[r2SCAN+rVV10] PtHgCs2Cl6 (I4/mmm): nearest neighbours (Pt–Cl) = 2.31 Å, nearest neighbours (Hg–Cl) = 2.35 Å, nearest neighbours (Cs–Cl) = 3.72 Å
[r2SCAN] InZn2Ba2 (Cmmm): states at the Fermi level per eV per atom of its element (Ba 5d) = 0.69, states at the Fermi level per eV per atom of its element (Zn 3d) = 0.005, states at the Fermi level per eV per atom of its element (In 5s) = 0.036, states at the Fermi level per eV per atom of its element (In 5p) = 0.83
[r2SCAN+rVV10 shifted to the HSE06 gap] Sn2Cs3GeBr9 (P-3m1): refractive index at long wavelengths = 2.59, electronic permittivity = 6.69, refractive index at 589 nm = 2.81, birefringence at long wavelengths = 0.004, birefringence at 589 nm = 0.002, onset of direct absorption at 1 per μm = 0.79 eV
[r2SCAN+rVV10] LuOBr (R-3m): mean Bader charge (Lu) = 2.13 e, mean Bader charge (O) = -1.43 e, mean Bader charge (Br) = -0.70 e
[r2SCAN] NiCoSi4 (R-3m): permittivity at 633 nm (ε1) = 6.7, permittivity at 633 nm (ε2) = 6.9
[r2SCAN] Au2Pd3Ba8 (Cmmm): unscreened plasma energy of free electrons = 2.27 eV, least unscreened plasma energy over polarisations = 2.14 eV, lowest plasmon = 8.57 eV, plasmonic quality −ε1/ε2 at 633 nm = 0.26, sunlight absorbed by an opaque piece = 50 %, daylight through a 10 nm film = 55 %
[r2SCAN+rVV10] C4H32N2O20P4Zn (P-1): field gradient Vzz (N) = 3.15 ×10²¹ V/m², field gradient's asymmetry (N) = 0.27, quadrupole coupling size (N) = 1.56 MHz, highest NQR line (N) = 1.27 MHz, field gradient Vzz (Zn) = 2.91 ×10²¹ V/m², field gradient's asymmetry (Zn) = 0.37
[r2SCAN+rVV10] La4GaTe3 (P2/c): shear modulus = 29.7 GPa, Young's modulus = 75.6 GPa, Poisson ratio = 0.27, density = 6.26 g/cm³, hydrostatic bulk modulus = 55.2 GPa, universal anisotropy index = 2.2
[r2SCAN with spin–orbit coupling] GaTlNa2Se4 (I-42m): r2SCAN gap with the coupling = 1.46 eV
[r2SCAN] TcNpCa2N5 (Cmc2_1): mean electron effective mass = 1.90 m_e
[r2SCAN] Ru2SmB2 (Fddd): elastic constant (C44) = 44.0 GPa, elastic constant (C55) = 49.8 GPa, elastic constant (C66) = 91.1 GPa
[r2SCAN] GaZn12Au6 (R-3): mean Bader charge (Au) = -0.82 e, mean Bader charge (Zn) = 0.37 e, mean Bader charge (Ga) = 0.54 e